Computed values

Within r2SCAN on HSE06 geometries, Sc on Hf's site next to Sc on Hf's site in HfZrO4 [Pc] (polar orthorhombic phase, Hf and Zr in alternate (001) planes, charge -1, spin 1/2, about C1 symmetry, nucleus: O with 2 Sc at 2.15 to 2.25 Å and 1 Zr at 2.25 Å, with the most spin) (remark: this charge is never the stable one; in a test radical the isotropic part was over 25% off the all-electron value) is found to have an isotropic hyperfine parameter a for ¹⁷O of -89.4 MHz and a ¹⁷O anisotropic HFCC A_aniso (A∥ = A_iso + 2A_aniso) of -113 MHz.

Within DD-PBE0 on HSE06 geometries, O-site N complexed with an Al vacancy defect in θ-Al₂O₃ [No. 12] (charge +1, spin 1/2, on the Al site with 4 O at a mean 1.77 Å and the O site with 3 Al at a mean 1.83 Å, about C1 symmetry, nucleus: O with 1 N at 1.20 Å and 2 Al at 2.00 to 2.07 Å, 1.2 Å from the atom with the most spin) is found to have an isotropic hyperfine parameter a for ¹⁷O of -11.0 MHz, a ¹⁷O anisotropic HFCC A_aniso (A∥ = A_iso + 2A_aniso) of -33.4 MHz and a net unpaired spin inside the atomic Voronoi polyhedron of 0.160 electrons.

Hf-site Sn complexed with Hf-site Sr in monoclinic HfO₂ [No. 14] (charge -1, spin 1/2, about C1 symmetry, nucleus: O with 1 Sn at 1.99 Å, 1 Hf at 2.08 Å, 1 O at 2.12 Å and 1 Sr at 2.44 Å, 2.12 Å from the atom with the most spin) was studied in PBEsol on HSE06 geometries (remark: this charge is never the stable one), where its isotropic hyperfine parameter a for ¹⁷O equals -38.9 MHz, its ¹⁷O anisotropic HFCC A_aniso (A∥ = A_iso + 2A_aniso) equals -65.5 MHz, its nuclear quadrupole coupling constant of ¹⁷O equals 6.10 MHz and its net unpaired spin inside the atomic Voronoi polyhedron equals 0.416 electrons.